DFT results

formula	symmetry	system	functional	remark	net magnetic moment μ [μB/atom]	experimental value
MoBiO4	Pnc2	-	HSE	-	0.17	-
CoPt₃Ni₃	No. 160	-	GAM	-	0.71	-
YFeF6	C2/m	sheet, 2 layers	rVV10	-	0.62	-
KMnVF6	P312	-	GGA-PBEsol	-	0.78	-
Cs₂LiFeCl₆	-	slab cut parallel to the (110) plane, ca. 14 Å thick, outermost chlorine exchanged for iodine	r²SCAN	-	0.47	-
PtNi₅	No. 123	-	optPBE-vdW	-	0.55	-
MnFePdNi(112̄0) surface	No. 156	5.1 Å thick layer	HSE	-	2.00	-
Ba₃MnN₃(0001) surface	No. 176	10.9 Å thick layer	GGA-PBEsol	-	0.14	-
Fe₂Pd₈Au	-	slab cut parallel to the (001) plane, ~12 Å thick, indexed on the ordered crystal's axes, outermost Pd replaced by Ni	GGA-PBEsol	-	0.86	-
Fe₂O₃	No. 167	-	WC	-	0.40	saturation moment per atom 0.002 μB (α (hematite), in a saturating field, along perpendicular to [111], weak ferromagnetic moment of canted antiferromagnet)
Co₄PdNi(112̄0) surface	No. 156	5.1 Å thick layer	r²SCAN	-	1.45	-
VPtSSe₃	No. 8	isolated sheet, 1L	HSE06+D3(BJ)	-	0.17	-
PtCoGe(112̄0) surface	No. 156	4.0 Å thick layer	GGA-PBEsol	-	0.56	-
Ir₂MnTe₆	No. 12	-	r²SCAN	-	0.34	-
Cu₂Ru₃O₈	No. 12	-	PBEsol+SOC	-	0.12	-
Ba₂TiMnSe₆	-	slab cut parallel to the (101̄0) plane, ca. 12 Å thick, outermost selenium exchanged for sulfur	r²SCAN	-	0.29	-
NpI₃(0001) surface	No. 176	9.1 Å thick layer	GGA-PBEsol	not the ground state	1.00	-
MnRhP	Pnma	(010) surface, 5.4 Å film	HSE	doubtful: the result may owe much to the strain of another method's geometry	1.24	-
CoCu₂Al	No. 160	-	vdW-DF2	-	0.21	-
ZrHf₂Ta₂Co	No. 119	-	r²SCAN	-	0.14	-
CoPdNi2	P-6m2	(11-20) surface, 3.8 Å film	vdW-DF-C09	-	0.92	-
δ-Mn₂GeO₄(010) surface	-	13.9 Å thick layer	GGA-PBEsol	not the ground state	1.42	-
Fe₂Co₃Ni₄	No. 12	-	r2SCAN+rVV10	-	1.55	-
TiAu	-	(100) film, about 14 Å thick, with Ag for the outermost Au	HSE12s	-	0.81	-